First-principles data

Formula  Space group  System  Theory  Remark  Result
monoclinic (P21/c) Hf0.5Zr0.5O2 with Al on 6.25% of the cation sites and compensating vacancies on 1.56% of the O sites  -  clamped to the polar phase's (001) plane at +3% biaxial strain, in its own lowest orientation, one quasi-random Hf15Zr15Al2O63 cell  r2SCAN+rVV10  not checked against measurements  mean static dielectric constant at fixed strain 18.4; low-frequency clamped dielectric constant normal to the film, long and twofold axes in-plane 20.2; mean electronic dielectric constant 4.59; minimum principal value of the static relative permittivity tensor at fixed strain 15.8; middle principal static relative permittivity at fixed strain 18.8; largest principal static relative permittivity ε^S 20.6
amorphous HfO2 with 6.7 OH per nm²  -  reaction [C6H5N]H* + HfCp2Me2 → [C6H5N]Hf(C5H5)2Me* + CH4 (HfCp2Me2 = bis(cyclopentadienyl)dimethylhafnium) at a full inhibitor layer of aniline (bound by aniline + OH* → C6H6N* + H2O; 4.2 per nm²), less one molecule per cell,, 1.19 nm² cell, gas at 10 Pa  transition-state theory on r2SCAN+rVV10  not checked against measurements; one patch of a glass that a learned potential made; with estimated vibrations  Arrhenius activation energy at 250 °C, relative to the adsorbed state 1.71 eV; log10 of the prefactor of the reaction from the adsorbed state in s⁻¹ at 250 °C 10.9; log10 of the rate constant from the adsorbed state in s⁻¹ at 250 °C -5.6; base-10 logarithm of the reverse rate coefficient in s⁻¹ at 250 °C 1.0; decadic logarithm of the reaction probability per incident molecule at 250 °C -16.8
unpassivated, adsorbate-free Ge(001) surface, 2×1  -  neutral C atom on Ge's site, periodic surface cell, 1.28 nm²  rev-vdW-DF2//r2SCAN+rVV10  r2SCAN+rVV10 missed its lab check  segregation energy from layer 9 to layer 6, negative if favorable -0.08 eV
ZrO2 (Pca2₁)  -  (111) film, equibiaxial strain 0%, single domain, long axis labelled 1, polarization axis labelled 3 with its sense taken from the fluorite parent  r2SCAN+rVV10  not checked against measurements  elastic stiffness coefficient c11 (Voigt notation) 379 GPa; elastic stiffness coefficient c22 (Voigt notation) 389 GPa; elastic stiffness coefficient c33 (Voigt notation) 375 GPa; elastic stiffness coefficient c23 (Voigt notation) 126 GPa; elastic stiffness coefficient c13 (Voigt notation) 111 GPa; elastic stiffness coefficient c12 (Voigt notation) 148 GPa
bare Co(0001) slab  -  surface Co atom (bonded to 9 Co, and to 2 O of the adsorbate; 0.2 Å above the adsorbate-free surface's top heavy atom) beside reacted H2O2 (split into 2 × OH (on Co)), at a coverage of 1.19/nm²  PBEsol ΔSCF on r2SCAN+rVV10 geometries  its calibration, in a metal, may not carry over; other products may be lower; about the mean of a spin-split line  Co 2p3/2 XPS peak position on a Fermi-referenced binding-energy scale calibrated with one measured line 778.18 eV
amorphous Al2O3 slab with a coverage of 7.2 OH nm⁻², holding the O-Ru(PhEt)(Et-chd·H)* complex from addition of Ru(PhEt)(Et-chd) to O-H*  -  reaction Ru(PhEt)(Et-chd·H)* + H2 → Ru(Et-chd·H)(H2)* + PhEt (with further changes of bonds), 1.11 nm² supercell, gas pressure 10 Pa  transition-state theory on HSE06-D3(BJ)//r2SCAN+rVV10  not checked against measurements; a higher saddle may lie on the way; a lower path may exist; one patch of a glass that a learned potential made; other bonds change too; the slab has a lower form  log10 of the site-normalised net rate (s⁻¹) at 150 °C, parallel reactions not considered 1.9; log10 of the site-normalised net rate (s⁻¹) at 250 °C, parallel reactions not considered 2.3; log10 of the site-normalised net rate (s⁻¹) at 350 °C, parallel reactions not considered 2.5; log10 of the site-normalised net rate (s⁻¹) at 450 °C, parallel reactions not considered 2.7
cubic Laves phase Ir2Sc  -  r²SCAN geometry  PBEsol  the lattice has imaginary phonons at 295 K in one or more functionals  ρ₀ × λ, isotropic constant electron mean free path 19.8 ×10⁻¹⁶ Ω m²
orthorhombic GeAsSe  #52  silicon in an interstitial position, dopant-favourable growth limit, μ_Si − μ_Si(elemental) = -0.51 eV  r2SCAN+rVV10 with HSE06 band edges  a lower state may be missing; the guest may have taken a host atom's site; not checked against measurements  formation energy at the VBM for charge state 0 2.62 eV; defect formation energy at mid-gap 2.62 eV
Rh  Fm-3m  free-standing 1.21 nm thick (110) film, 9 atomic layers  RPBE on rescaled r2SCAN geometries  functionals differ widely on its moments  density of states at the Fermi level 1.73 states/(eV atom)
interstitial Mo in amorphous Ti37Al27C36  -  relaxed from the largest voids, site-averaged  RPBE on r2SCAN geometries  not checked against measurements; a learned potential made the glass  solution energy referenced to bulk Mo 0.30 eV
rutile TiO2 codoped with 1 Al_Ti and 1 F_O per 8 f.u.  -  lowest-energy arrangement identified, zero stress, space group Cm (No. 8), axes of the ideal rutile cell with a ≤ b  LDA  not checked against measurements; undoped rutile TiO2 comes out much too soft; includes local shifts around the defects  average polar shift of Ti in the a direction 0.007 angstrom; mean Ti polar displacement along the b axis 0.007 angstrom; average polar displacement of Ti along c 0.052 angstrom; ionic polarization P_ion (nominal charges) 9.0 μC/cm2
oxygen at the Σ3 (112)[1-10] symmetric tilt grain boundary in fcc aluminum  -  lowest-energy interstitial site, one solute atom per 0.78 nm²  r2SCAN  this method missed its lab check  energy change on moving the solute from an interstitial site in bulk Al to the segregation site -0.24 eV
Si(NHSiH3)2(NH2)-NHSiH3 + H3PO4 reaction in water (Si–N bond breaking, silicon nitride cluster model)  -  microsolvated by 3 extra waters, 1 mol/L etchant, associative route  ωB97M-V/SMD//B3LYP-D4  this method missed its lab check  electronic energy ΔE of the prereaction complex referenced to the free reactants -77.4 kJ mol⁻¹; electronic energy of the first transition state (Si-O bond formation) relative to the separated reactants -66.0 kJ mol⁻¹; electronic energy of the first intermediate (adduct) relative to the separated reactants -103.9 kJ mol⁻¹; TS2 electronic energy (H transfer, vs. free reactants) -97.2 kJ mol⁻¹; relative electronic energy of the second intermediate (adduct, separated reactants set to zero) -108.6 kJ mol⁻¹; electronic energy of the silicon–nitrogen bond cleavage transition state (TS3) referenced to the infinitely separated reactants -87.0 kJ mol⁻¹
clean Ge(001)-2×1  -  reaction SiH3CH3(g) → SiH2CH3* + H* (dissociative adsorption) at neighbouring atoms of two dimers in one row (bare Ge and bare Ge), 2.56 nm² cell  transition-state theory on rev-vdW-DF2//r2SCAN+rVV10  r2SCAN+rVV10 missed its lab check on barriers  log₁₀ of the rate of crossing the barrier from the gas, per free site, in s⁻¹, at p = 1 Torr and T = 300 °C -0.3; log₁₀ of the rate of crossing the barrier from the gas, per free site, in s⁻¹, at p = 1 Torr and T = 400 °C 0.0; log₁₀ of the rate of crossing the barrier from the gas, per free site, in s⁻¹, at p = 1 Torr and T = 500 °C 0.3; lg(k/s⁻¹), adsorbed state → TS, at 300 °C 6.9; lg(k/s⁻¹), adsorbed state → TS, at 400 °C 7.7; lg(k/s⁻¹), adsorbed state → TS, at 500 °C 8.2
cubic TiC  #225  randomly distributed substitutional N on C sites, C-site fraction 24%, overall site fraction 12.0/100  PBEsol  -  RMS atomic displacement from lattice sites 0.01 angstrom; largest principal strain against the perfect crystal at equal volume (in any cell, uncertain by up to 2 points) 0.1 %
monoclinic ZnGaInO4  #10  complex of nitrogen incorporated on the oxygen sublattice and nitrogen incorporated on the oxygen sublattice, Ga and Zn ordered in rows, charge +3, C1 symmetry, local vibrational mode: the only one found about its light atoms, mainly a stretch of N-N  r2SCAN  its lab check passed, but had no case like this; further local modes may be missing  harmonic frequency 1884 1/cm; vibrational frequency in the harmonic approximation with both defect N atoms labeled as ¹⁵N rather than ¹⁴N 1820 1/cm
HfZrO4  Pc  C on O's site next to Ta on Hf's site, polar orthorhombic phase, Hf and Zr in alternate (001) planes, charge -1, at a 4-fold site of O, C1 symmetry  RPBE at r2SCAN's lattice  -  C–Ta bond length at the defect 1.957 angstrom
alpha-WB  -  -  rev-vdW-DF2  not checked against measurements  Gibbs formation energy at 200 °C, harmonic phonons -0.381 eV atom⁻¹; Gibbs formation energy at 300 °C, harmonic phonons -0.383 eV atom⁻¹; Gibbs formation energy at 400 °C, harmonic phonons -0.385 eV atom⁻¹
the gas-phase dissociation AlMeF2 → AlF2 + CH3  -  -  B2GP-PLYP-D3(BJ)//ωB97X-D3(BJ)  not checked against measurements  D_0 3.55 eV
wurtzite GaN  #186  antimony incorporated on the gallium sublattice, charge +1, spin 1/2, about C3v symmetry, nucleus: Ga with 4 N at 1.94 to 1.98 Å, 7.34 Å from the atom with the most spin  r2SCAN on HSE06 geometries  the isotropic part lacks core polarization; in a test radical the isotropic part was over 25% off the all-electron value  gallium-69 contact hyperfine constant 10.2 MHz; ⁶⁹Ga anisotropic hyperfine parameter b (A∥ = a + 2b) 0.25 MHz
Ru(10-11) slab with a CO adsorbate layer  -  cell cross-section 0.93 nm^2  rev-vdW-DF2  a forced packing, past saturation  Φ at 16.2 adsorbates per nm² 7.29 eV; average net Bader charge on each adsorbate at 16.2 nm^-2 -0.22 e
Sc,Ta-codoped polar orthorhombic Hf0.5Zr0.5O2 (Pca2₁) with 6.25% Sc and 6.25% Ta on the cation sites  -  stress-free, one Hf14Zr14Sc2Ta2O64 SQS, monodomain, 1 = long axis, 3 = polarization direction with fluorite as the nonpolar reference  HSE06  not checked against measurements  elastic stiffness coefficient c11 (Voigt notation) 352 GPa; elastic stiffness coefficient c22 (Voigt notation) 409 GPa; elastic stiffness coefficient c33 (Voigt notation) 401 GPa; elastic stiffness coefficient c23 (Voigt notation) 130 GPa; elastic stiffness coefficient c13 (Voigt notation) 97 GPa; elastic stiffness coefficient c12 (Voigt notation) 134 GPa
BPSG (Si28B6P4O75 model, Si:B:P = 14:3:2)  -  reaction B-O + HF → B-F + H-O of one molecule with one B-O bond, one typical site, d(B–O) = 1.36 Å, ∠B–O–Si = 124°, attacked B coordination 3 O, leaving O coordination 1 B + 1 Si  transition-state theory on r2SCAN+rVV10  not checked against measurements; the glass is a bond-switching model; may be several orders of magnitude too high; the attacked bond doesn't fully break; no tunnelling or back reaction  log10(k/s⁻¹) at 25 °C, with the molecule already next to the bond -8.0; log₁₀ of the pseudo-first-order rate constant per bond in s⁻¹, in equilibrium with gas at 1 bar and 25 °C -8.1
wurtzite-type CoO(0001) surface with a bridging OH coverage of 5.7 nm⁻² (model of the native oxide of Co)  -  reaction SiMe3(NMe2) → SiMe3* + NMe2* (SiMe3(NMe2) = (dimethylamino)trimethylsilane), simulation cell cross-section 1.40 nm²  rev-vdW-DF2//r2SCAN+rVV10  not checked against measurements; this method nearly closes the oxide's gap  adsorbed-product state energy with respect to the isolated reactants -0.91 eV